Calculated properties

Within LDA + Landauer transport, Co at the Σ13 (431)[-111] symmetric tilt grain boundary in fcc Cu (substituting for Cu, 1.02 solute atoms per nm²) (remark: the same calculation in r2SCAN missed its lab check on pure metals' clean boundaries; the functionals differ widely on the added resistance; what a magnetic solute adds depends strongly on the functional; may not be converged) is found to have a RA of the spin-up channel alone of 0.302 fΩ m² and a spin-resolved specific resistance (spin down) of 0.716 fΩ m².